Relaxed structures from a DFT study of the reaction NH3(g) + CH3* → NH2* + CH4(g) (exchange with a surface group; the molecule's H atom bonds to the surface group's C atom, and the rest of the molecule stays on the surface) at a surface Ga atom on otherwise clean GaN(10-10)

They can include metastable forms and reference structures, such as a clean host or a free molecule. Learned potentials proposed many of the starting structures, and made any amorphous part.

A slab (CGa48H23N49), relaxed in r2SCAN+rVV10 with the first 48 atoms held:
121
Lattice="12.7076 0 0 0 10.3482 0 0 0 25" pbc="T T F"
H 0 4.658 6
H 3.177 4.658 6
H 6.354 4.658 6
H 9.531 4.658 6
H 0 9.832 6
H 3.177 9.832 6
H 6.354 9.832 6
H 9.531 9.832 6
H 0 2.281 6.529
H 3.177 2.281 6.529
H 6.354 2.281 6.529
H 9.531 2.281 6.529
H 0 7.455 6.529
H 3.177 7.455 6.529
H 6.354 7.455 6.529
H 9.531 7.455 6.529
Ga 0 0 7.483
Ga 3.177 0 7.483
Ga 6.354 0 7.483
Ga 9.531 0 7.483
N 0 1.949 7.483
N 3.177 1.949 7.483
N 6.354 1.949 7.483
N 9.531 1.949 7.483
Ga 0 5.174 7.483
Ga 3.177 5.174 7.483
Ga 6.354 5.174 7.483
Ga 9.531 5.174 7.483
N 0 7.123 7.483
N 3.177 7.123 7.483
N 6.354 7.123 7.483
N 9.531 7.123 7.483
Ga 1.589 2.587 8.4
Ga 4.765 2.587 8.4
Ga 7.942 2.587 8.4
Ga 11.119 2.587 8.4
N 1.589 4.536 8.4
N 4.765 4.536 8.4
N 7.942 4.536 8.4
N 11.119 4.536 8.4
Ga 1.589 7.761 8.4
Ga 4.765 7.761 8.4
Ga 7.942 7.761 8.4
Ga 11.119 7.761 8.4
N 1.589 9.71 8.4
N 4.765 9.71 8.4
N 7.942 9.71 8.4
N 11.119 9.71 8.4
N 1.598 1.931 10.222
N 4.774 1.926 10.215
N 7.931 1.931 10.222
N 11.112 1.929 10.223
Ga 1.587 5.127 10.243
Ga 4.769 5.135 10.234
Ga 7.943 5.124 10.243
N 1.588 7.094 10.221
N 4.765 7.099 10.22
N 7.942 7.092 10.218
N 11.12 7.095 10.22
Ga 1.588 10.317 10.244
Ga 4.767 10.318 10.242
Ga 7.943 10.323 10.238
Ga 11.119 10.315 10.243
Ga 11.115 5.127 10.251
Ga 0.002 2.583 11.1
Ga 3.206 2.568 11.137
Ga 9.509 2.585 11.13
Ga -0.001 7.761 11.104
Ga 3.174 7.771 11.095
Ga 6.357 7.764 11.095
Ga 9.53 7.754 11.102
Ga 6.344 2.571 11.17
N 0.003 4.522 11.169
N 3.189 4.516 11.158
N 6.343 4.519 11.16
N 9.526 4.525 11.171
N 3.177 9.701 11.161
N 6.36 9.696 11.157
N 9.527 9.691 11.158
N 12.706 9.697 11.165
N 0.005 1.908 12.993
N 3.199 1.929 12.993
N 6.34 1.938 13.005
N 9.522 1.914 12.992
Ga 3.143 5.127 13.017
Ga 6.415 5.11 13.025
N 0 7.08 12.998
N 3.176 7.073 12.989
N 6.358 7.071 12.988
N 9.527 7.078 12.997
Ga 9.506 5.116 13.101
Ga 12.704 5.13 13.094
Ga -0.001 10.311 13.088
Ga 3.174 10.334 13.081
Ga 6.351 10.346 13.053
Ga 9.539 10.32 13.055
Ga 1.605 2.717 13.617
Ga 11.114 2.724 13.606
Ga 1.59 7.907 13.625
Ga 4.769 7.914 13.587
Ga 7.941 7.902 13.624
Ga 11.116 7.902 13.627
Ga 7.929 2.66 13.847
N 1.597 4.515 13.898
N 4.767 4.505 13.853
N 7.932 4.513 13.929
N 11.114 4.513 13.898
N 1.591 9.695 13.894
N 4.772 9.692 13.868
N 7.941 9.699 13.906
N 11.112 9.695 13.898
Ga 4.77 2.529 14.018
H 4.765 4.827 14.821
H 7.984 0.636 15.289
N 7.968 1.633 15.611
C 4.683 2.073 15.934
H 4.999 1.043 16.108
H 7.134 1.782 16.171
H 8.78 1.819 16.189
H 3.648 2.15 16.28
H 5.269 2.761 16.553

A slab (CGa48H23N49), relaxed in r2SCAN+rVV10 with the first 48 atoms held:
121
Lattice="12.7076 0 0 0 10.3482 0 0 0 25" pbc="T T F"
H 0 4.658 6
H 3.177 4.658 6
H 6.354 4.658 6
H 9.531 4.658 6
H 0 9.832 6
H 3.177 9.832 6
H 6.354 9.832 6
H 9.531 9.832 6
H 0 2.281 6.529
H 3.177 2.281 6.529
H 6.354 2.281 6.529
H 9.531 2.281 6.529
H 0 7.455 6.529
H 3.177 7.455 6.529
H 6.354 7.455 6.529
H 9.531 7.455 6.529
Ga 0 0 7.483
Ga 3.177 0 7.483
Ga 6.354 0 7.483
Ga 9.531 0 7.483
N 0 1.949 7.483
N 3.177 1.949 7.483
N 6.354 1.949 7.483
N 9.531 1.949 7.483
Ga 0 5.174 7.483
Ga 3.177 5.174 7.483
Ga 6.354 5.174 7.483
Ga 9.531 5.174 7.483
N 0 7.123 7.483
N 3.177 7.123 7.483
N 6.354 7.123 7.483
N 9.531 7.123 7.483
Ga 1.589 2.587 8.4
Ga 4.765 2.587 8.4
Ga 7.942 2.587 8.4
Ga 11.119 2.587 8.4
N 1.589 4.536 8.4
N 4.765 4.536 8.4
N 7.942 4.536 8.4
N 11.119 4.536 8.4
Ga 1.589 7.761 8.4
Ga 4.765 7.761 8.4
Ga 7.942 7.761 8.4
Ga 11.119 7.761 8.4
N 1.589 9.71 8.4
N 4.765 9.71 8.4
N 7.942 9.71 8.4
N 11.119 9.71 8.4
N 1.597 1.93 10.223
N 4.765 1.921 10.212
N 7.933 1.93 10.223
N 11.119 1.926 10.223
Ga 1.588 5.133 10.241
Ga 4.766 5.14 10.231
Ga 7.943 5.133 10.241
Ga 11.119 5.131 10.25
N 1.594 7.097 10.221
N 4.766 7.098 10.218
N 7.937 7.097 10.221
N 11.119 7.096 10.219
Ga 1.59 10.314 10.244
Ga 4.765 10.308 10.243
Ga 7.94 10.314 10.244
Ga 11.119 10.308 10.247
Ga 0.007 2.584 11.105
Ga 3.201 2.567 11.14
Ga 6.329 2.567 11.141
Ga 9.524 2.584 11.105
Ga 0.002 7.761 11.099
Ga 3.187 7.768 11.117
Ga 6.344 7.769 11.116
Ga 9.529 7.761 11.099
N 0.004 4.522 11.173
N 3.188 4.515 11.157
N 6.343 4.514 11.157
N 9.527 4.522 11.172
N 0.001 9.697 11.165
N 3.175 9.699 11.156
N 6.356 9.7 11.157
N 9.53 9.698 11.165
N 0.002 1.91 13.001
N 3.197 1.926 12.992
N 6.331 1.926 12.996
N 9.528 1.91 13.001
Ga 3.137 5.135 13.01
Ga 6.394 5.136 13.01
N 3.18 7.075 12.989
N 6.352 7.076 12.988
N 9.533 7.077 12.992
N 12.706 7.077 12.992
Ga 0.003 5.131 13.097
Ga 9.529 5.131 13.097
Ga 0.004 10.31 13.089
Ga 3.194 10.321 13.074
Ga 6.336 10.321 13.076
Ga 9.527 10.311 13.089
Ga 1.609 2.715 13.624
Ga 7.921 2.715 13.623
Ga 11.119 2.727 13.631
Ga 1.592 7.907 13.603
Ga 7.94 7.907 13.603
Ga 11.119 7.905 13.624
N 4.767 4.497 13.843
Ga 4.766 7.86 13.762
N 1.602 4.515 13.911
N 7.93 4.515 13.911
N 11.12 4.518 13.906
N 1.598 9.693 13.891
N 4.765 9.69 13.877
N 7.933 9.693 13.891
N 11.119 9.695 13.895
Ga 4.763 2.517 14.025
H 4.766 4.791 14.818
N 4.774 7.312 15.79
C 4.731 2.086 15.94
H 4.376 1.065 16.078
H 3.951 6.809 16.11
H 5.596 6.801 16.1
H 4.781 8.229 16.232
H 5.731 2.159 16.377
H 4.074 2.769 16.486

A slab (Ga48H19N49), relaxed in r2SCAN+rVV10 with the first 48 atoms held:
116
Lattice="12.7076 0 0 0 10.3482 0 0 0 25" pbc="T T F"
H 0 4.658 6
H 3.177 4.658 6
H 6.354 4.658 6
H 9.531 4.658 6
H 0 9.832 6
H 3.177 9.832 6
H 6.354 9.832 6
H 9.531 9.832 6
H 0 2.281 6.529
H 3.177 2.281 6.529
H 6.354 2.281 6.529
H 9.531 2.281 6.529
H 0 7.455 6.529
H 3.177 7.455 6.529
H 6.354 7.455 6.529
H 9.531 7.455 6.529
Ga 0 0 7.483
Ga 3.177 0 7.483
Ga 6.354 0 7.483
Ga 9.531 0 7.483
N 0 1.949 7.483
N 3.177 1.949 7.483
N 6.354 1.949 7.483
N 9.531 1.949 7.483
Ga 0 5.174 7.483
Ga 3.177 5.174 7.483
Ga 6.354 5.174 7.483
Ga 9.531 5.174 7.483
N 0 7.123 7.483
N 3.177 7.123 7.483
N 6.354 7.123 7.483
N 9.531 7.123 7.483
Ga 1.589 2.587 8.4
Ga 4.765 2.587 8.4
Ga 7.942 2.587 8.4
Ga 11.119 2.587 8.4
N 1.589 4.536 8.4
N 4.765 4.536 8.4
N 7.942 4.536 8.4
N 11.119 4.536 8.4
Ga 1.589 7.761 8.4
Ga 4.765 7.761 8.4
Ga 7.942 7.761 8.4
Ga 11.119 7.761 8.4
N 1.589 9.71 8.4
N 4.765 9.71 8.4
N 7.942 9.71 8.4
N 11.119 9.71 8.4
N 1.596 1.931 10.224
N 4.764 1.923 10.21
N 7.937 1.929 10.219
N 11.117 1.926 10.225
Ga 1.588 5.128 10.244
Ga 4.765 5.138 10.232
Ga 7.944 5.128 10.244
Ga 11.118 5.13 10.25
N 1.589 7.094 10.221
N 4.765 7.099 10.22
N 7.943 7.094 10.221
N 11.119 7.096 10.221
Ga 1.588 10.316 10.244
Ga 4.766 10.311 10.242
Ga 7.943 10.315 10.244
Ga 11.119 10.309 10.247
Ga 0.004 2.583 11.111
Ga 3.2 2.569 11.138
Ga 6.335 2.569 11.132
Ga 9.522 2.582 11.116
Ga 0 7.761 11.107
Ga 3.174 7.77 11.099
Ga 6.357 7.768 11.098
Ga 9.531 7.762 11.108
N 0.003 4.522 11.17
N 3.191 4.517 11.163
N 6.34 4.517 11.158
N 9.528 4.521 11.169
N 0.001 9.697 11.163
N 3.176 9.7 11.161
N 6.354 9.697 11.157
N 9.53 9.697 11.163
N 0 1.907 13.003
N 3.2 1.929 12.993
N 6.336 1.924 12.97
N 9.52 1.908 13.012
Ga 3.141 5.126 13.026
Ga 6.392 5.123 13.022
N 0.003 7.076 12.999
N 3.178 7.072 12.995
N 6.352 7.069 12.992
N 9.529 7.073 12.998
Ga 0 5.128 13.096
Ga 9.527 5.124 13.096
Ga 0 10.308 13.088
Ga 3.174 10.334 13.082
Ga 6.361 10.333 13.075
Ga 9.53 10.31 13.091
Ga 1.606 2.711 13.633
Ga 11.114 2.721 13.641
Ga 1.59 7.905 13.63
Ga 4.767 7.919 13.598
Ga 7.941 7.9 13.629
Ga 11.118 7.897 13.635
Ga 7.909 2.704 13.663
N 1.598 4.51 13.9
N 4.764 4.496 13.869
N 7.932 4.51 13.897
N 11.119 4.513 13.899
N 1.592 9.693 13.888
N 4.768 9.698 13.873
N 7.938 9.687 13.883
N 11.119 9.687 13.89
Ga 4.782 2.534 13.993
H 4.781 4.81 14.84
N 5.06 2.042 15.754
H 4.95 1.045 15.904
H 4.537 2.53 16.469
